PBEsol predicts that a Li_Cu center in CuNiRu2 [P4/mmm] (site fraction 1/9) has a substitution energy of -0.03 eV. LDA gives the (11-20) surface of TiCuAl [P-6m2] (6.3 Å film) a work function of 4.59 eV. MACE-MPA-0 (machine-learned potential) gives a neutral Ti vacancy (next to 8 Ir, 2 Nb and 2 Ti) in Ti5NbIr6 [Immm] (24-atom cell, from the pure elements) a defect formation energy of 2.70 eV. LDA gives a neutral C-on-B antisite in CaPt2B2C [I4/mmm] (30-atom cell, from the pure elements) (remark: doubtful: it includes the strain energy of another functional's geometry) a defect formation energy of 2.10 eV. HISS gives phi-In2Ag (remark: doubtful) a D(E) averaged from about 0.4 eV below to about 0.4 eV above EF of 0.303 states/eV per atom. r2SCAN predicts that a Rh_Fe center in Ga3Fe [P42/mnm] (site fraction 1/8) (remark: doubtful) has a total magnetization of the cell of 1 μ_B and a maximum local spin moment of 0.956 μ_B. HISS gives a (1 0 0)-oriented AlZn2Pt5 surface [Pbam] (13.5-Å-thick slab) a calculated band-gap energy of 0.00 eV. MACE-MPA-0 (machine-learned potential) gives Zn3Au2Nb [P4/mmm] a bulk modulus of 128 GPa. r2SCAN+rVV10 gives a (0001)-oriented AgAu3 surface [P63/mmc] (7.2-Å-thick slab) a D(E) averaged from about 0.2 eV below to about 0.2 eV above EF of 0.398 states/eV per atom. r2SCAN+rVV10 predicts that P substituting for Se in AgAlSSe [I212121] (1 in 8) has a total magnetization of the cell of 1 μ_B and a maximum local spin moment of 0.288 μ_B. LDA gives SnScTe [P4/nmm] a frequency of the lowest Γ-point optical mode (negative values denote imaginary frequencies) of 41.31 1/cm. AM05 predicts that Sn2AuAg5 [Amm2] (remark: doubtful: it includes the strain energy of another functional's geometry) has a heat of formation of 0.01 eV/atom.